Computed values

formula  space group  case  theory  remark  isotropic component of the aluminum-27 hyperfine interaction [MHz]  ²⁷Al anisotropic hyperfine constant b (A∥ = a + 2b) [MHz]
α-Al2O3  R-3c  Cl on O's site next to Mg on Al's site, charge +1, spin 1/2, about C1 symmetry, nucleus: Al with 6 O at 1.86 to 1.96 Å, 1.96 Å from the atom with the most spin  PBEsol on HSE06 geometries  this charge is never the stable one; the isotropic part lacks core polarization  -11.2  0.62